Calculated properties

Task: estimate the r2SCAN meta-GGA result for chlorine substituting for oxygen in amorphous InGaZnO4 with a low density of 5.53 g/cm³ (Fermi level at Ec, reference states 1/2 Cl2 and 1/2 O2, first shell of the O site before defect formation: Ga 1.86 Å, Zn 1.94 Å, In 2.32 Å, In 2.40 Å) (remark: a learned potential made the glass; not checked against measurements; one site in one model; a lower form of another sort isn't counted).
Answer: ΔEf (charge +1) 1.71 eV

Q: What does HSE06 hybrid DFT give for H interstitial in an amorphous In-Zn mixed oxide (In:Zn = 1:2 by moles of metal) (mean over 3 sites with 2 In around the hydroxyl's O, Fermi level at the conduction band minimum, against ½H2) (remark: a learned potential made the glass; not checked against measurements)?
A: The ΔEf (charge +1) is -0.98 eV.

Task: estimate the r²SCAN+rVV10//rev-vdW-DF2 result for adsorbed NH on Sc–Si-terminated ScSi(010) (lattice constants ordered c < a < b) (remark: the same calculation in rev-vdW-DF2 missed its lab check; the program warned about an electronic state).
Answer: formation energy with NH3(g) and H2(g) as reference states -0.40 eV

Q: What does rev-vdW-DF2 give for SiH2I adsorbed on Si-terminated Mo3Si(110) (remark: this method missed its lab check; some starts fell apart, so it may be short-lived)?
A: The formation energy relative to SiH4(g), HI(g) and H2(g) is -2.01 eV.

Task: estimate the rev-vdW-DF2 result for Rh(PF3)2 adsorbed on Al/Rh-terminated RhAl(110) (remark: this method missed its lab check).
Answer: formation energy w.r.t. Rh(s) + HF(g) + PH3(g) + H2(g) -5.35 eV

Q: What does rev-vdW-DF2 give for SiClF adsorbed on Ni/Si-terminated NiSi(111) (remark: this method missed its lab check; some starts fell apart, so it may be short-lived)?
A: The energy of formation from HF(g), SiH4(g), HCl(g) and H2(g) is -2.88 eV.

Task: estimate the HISS result for fluorine substituting for oxygen in amorphous indium gallium zinc oxide (In:Ga:Zn = 1:3:2) (O site, original bond lengths 1.87 Å (Ga), 2.07 Å (In), 2.07 Å (In), Fermi energy at the CBM, relative to ½F2 and ½O2) (remark: a learned potential made the glass; not checked against measurements; one site in one model; the ion has left its site, so it's more like an interstitial near a neutral vacancy).
Answer: ΔEf (charge -1) -0.18 eV

Task: estimate the RPBE//rev-vdW-DF2 result for CH adsorbed on O-precovered Mo(110) with 10.7 O atoms per nm² (slab cell with a surface area of 1.12 nm²) (remark: the same calculation in rev-vdW-DF2 missed its lab check on clean surfaces; the layer has a lower arrangement that the search missed).
Answer: formation energy with CH4(g) and H2(g) as reference states 1.08 eV and weakening of adsorption relative to the clean surface (positive if weaker) 0.54 eV

Q: What does r²SCAN+rVV10//rev-vdW-DF2 give for cyclo-C(CH3)(O)CHCHCHCH adsorbed on Rh(211) (remark: the same calculation in rev-vdW-DF2 missed its lab check; the slab's lower magnetic state isn't used)?
A: The formation energy relative to CH4(g), H2O(g) and H2(g) is 5.41 eV.

Q: What does r2SCAN meta-GGA give for near-interfacial interstitial H in a stack of nitrided SiO2 on the polar faces of 4H-SiC (1.2 Å into the amorphous SiO2 from interface 2, the C face, (000-1), of 4H-SiC against nitrided SiO2, bonded to 1 N at charge +1, bonded to 1 C at charge -1, Fermi level at the VBM of 4H-SiC, against H2 molecules) (remark: one site in one model; not checked against measurements)?
A: The ΔEf, charge state +1 is -1.16 eV.

Task: estimate the r²SCAN+rVV10//rev-vdW-DF2 result for SiH3SiH2SiH2 adsorbed on Si-terminated t-WSi2(112) (remark: the same calculation in rev-vdW-DF2 missed its lab check).
Answer: formation energy with SiH4(g) and H2(g) as reference states -1.11 eV

Task: estimate the optB88-vdW//rev-vdW-DF2 result for Al-terminated RuAl(100) with an adsorbed O atom (remark: the same calculation in rev-vdW-DF2 missed its lab check).
Answer: formation energy with H2O(g) and H2(g) as reference states -1.30 eV

Task: estimate the optB88-vdW//rev-vdW-DF2 result for OH/PtSi(011), Si-terminated, axes b < a < c (remark: the same calculation in rev-vdW-DF2 missed its lab check).
Answer: formation energy with H2O(g) and H2(g) as reference states -1.52 eV

Q: What does optB88-vdW//rev-vdW-DF2 give for CH2CHCH2NC/δ-Ni2Si(100) (Ni-terminated, axes b < a < c) (remark: the same calculation in rev-vdW-DF2 missed its lab check)?
A: The formation energy relative to CH4(g), NH3(g) and H2(g) is 4.17 eV.

Q: What does optB88-vdW//rev-vdW-DF2 give for SiH2OH adsorbed on Ru/Si-terminated CsCl-type RuSi(110) (remark: the same calculation in rev-vdW-DF2 missed its lab check)?
A: The formation energy relative to H2O(g), SiH4(g) and H2(g) is -2.06 eV.

Task: estimate the rev-vdW-DF2 result for CH3C(O)2N adsorbed on Cu(111) (remark: this method missed its lab check; some starts fell apart, so it may be short-lived).
Answer: energy of formation from CH4(g), NH3(g), H2O(g) and H2(g) 4.70 eV

Task: estimate the optB88-vdW//rev-vdW-DF2 result for CH2NH2 adsorbed on θ-CuAl2(001) with Al termination (remark: the same calculation in rev-vdW-DF2 missed its lab check).
Answer: formation energy relative to CH4(g), NH3(g) and H2(g) 0.23 eV

Task: estimate the r²SCAN+rVV10//rev-vdW-DF2 result for NH adsorbed on (110)-oriented, Al/Ni-terminated NiAl after prior adsorption of 10.7 O atoms per nm² (slab cell with a surface area of 0.94 nm²) (remark: the same calculation in rev-vdW-DF2 missed its lab check on clean surfaces; the surface itself rearranges; the layer rearranges into a higher form than its reference, and a lower one may exist).
Answer: formation energy with NH3(g) and H2(g) as reference states -0.29 eV and weakening of adsorption relative to the clean surface (positive if weaker) 0.06 eV

Task: estimate the r2SCAN meta-GGA result for a molecule of O2 occupying an interstice in an amorphous oxide of Ga and Zn in the atomic ratio 1:1 (void-adjacent site where it sits as triplet O2 in charge state 0, neither O bonded to a metal, EF at the CBM, relative to O2 gas) (remark: a learned potential made the glass; not checked against measurements, and a related check on crystals missed; without dispersion; one site in one model).
Answer: ΔEf (charge 0) 0.67 eV and ΔEf (charge -1) 0.28 eV

Task: estimate the optB88-vdW//rev-vdW-DF2 result for C2 on Co/Si-terminated CoSi(100) with 13.7 preadsorbed Si atoms per nm² (slab cell with a surface area of 1.17 nm²) (remark: the same calculation in rev-vdW-DF2 missed its lab check on clean surfaces; the surface itself rearranges; the layer rearranges into a higher form than its reference, and a lower one may exist).
Answer: formation energy with CH4(g) and H2(g) as reference states 4.13 eV and weakening of adsorption relative to the clean surface (positive if weaker) 0.14 eV

Task: estimate the rev-vdW-DF2 result for adsorbed CHCHCH on Al/Ir-terminated IrAl(110) (remark: this method missed its lab check).
Answer: formation energy with CH4(g) and H2(g) as reference states 3.00 eV

Q: What does HSE06 hybrid DFT give for substitutional F on the O site in amorphous In-Ga-O (In:Ga = 1:2) (O site, original bond lengths 1.78 Å (Ga), 2.05 Å (In), 2.12 Å (In), Fermi energy at the CBM, relative to ½F2 and ½O2) (remark: a learned potential made the glass; not checked against measurements; one site in one model)?
A: The ΔEf (charge +1) is -0.55 eV.

Task: estimate the HSE06 hybrid DFT result for V_O near an interface of Hf0.5Zr0.5O2/SiO2/Si(001) (0.1 Å into the amorphous SiO2 from interface 3, the second interface of SiO2 with Hf0.5Zr0.5O2, at a site bonded to 2 Hf + 1 Zr, Fermi level at the VBM of Si, against O2 molecules) (remark: one site in one model; not checked against measurements).
Answer: ΔEf, charge state +1 5.56 eV and ΔEf, charge state 0 5.92 eV

Task: estimate the RPBE//rev-vdW-DF2 result for CH3NHCH2 on Ru(0001) (remark: the same calculation in rev-vdW-DF2 missed its lab check).
Answer: formation energy relative to CH4(g), NH3(g) and H2(g) 2.15 eV

Task: estimate the r2SCAN meta-GGA result for interstitial hydrogen near the interface between amorphous HfO2 and the underlying amorphous InGa3Zn2O8 (1.9 Å from interface 2 in a-InGa3Zn2O8, bonded to 1 O for q = +1 and to 1 In for q = -1, EF at the VBM of a-InGa3Zn2O8, relative to H2 molecules) (remark: one site in one model; includes a wider rearrangement of the stack; not checked against measurements).
Answer: ΔEf, charge state +1 -2.44 eV

Task: estimate the optB88-vdW//rev-vdW-DF2 result for Co(CH3N(CH3)CH2CHN(CH3)CH3)Cl2 on the mixed Al/Co termination of CoAl(110) (remark: the same calculation in rev-vdW-DF2 missed its lab check; some starts fell apart, so it may be short-lived).
Answer: E_f [Co(s)/CH4(g)/NH3(g)/HCl(g)/H2(g) references] 3.01 eV

Q: What does DD-PBE0 give for nitrogen substituting for oxygen in amorphous indium gallium zinc oxide (In:Ga:Zn = 2:2:1) (O position with first-shell Ga at 1.86, 1.92 Å and In at 2.17 Å in the undefected host, EF at the CB minimum, (1/2)N2 and (1/2)O2 as energy references) (remark: a learned potential made the glass; not checked against measurements, and a related check on crystals missed; one site in one model)?
A: The ΔEf (charge +1) is 6.27 eV and the ΔEf (charge -1) is 3.21 eV.

Task: estimate the r²SCAN+rVV10//rev-vdW-DF2 result for CH3CHCH on Ir(111) (remark: the same calculation in rev-vdW-DF2 missed its lab check; some starts fell apart, so it may be short-lived).
Answer: formation energy with CH4(g) and H2(g) as reference states 1.89 eV

Q: What does optB88-vdW//rev-vdW-DF2 give for IrI/IrSi(011), Si-terminated, axes b < a < c (remark: the same calculation in rev-vdW-DF2 missed its lab check)?
A: The ΔEf (vs. Ir(s), HI(g), H2(g)) is -0.90 eV.

Task: estimate the optB88-vdW//rev-vdW-DF2 result for CH2CH adsorbate on TaSi2(10-12), Si-terminated (remark: the same calculation in rev-vdW-DF2 missed its lab check).
Answer: formation energy with CH4(g) and H2(g) as reference states 1.61 eV

Task: estimate the r2SCAN meta-GGA result for a neutral N vacancy in TaN (P-6m2) (remark: not checked against measurements; may not be converged with the cell's size).
Answer: defect formation energy with N2 as the reference 5.17 eV

Q: What does optB88-vdW//rev-vdW-DF2 give for adsorbed SiH2Cl on Co/Si-terminated CoSi2(110) (remark: the same calculation in rev-vdW-DF2 missed its lab check)?
A: The formation energy relative to SiH4(g), HCl(g) and H2(g) is -1.81 eV.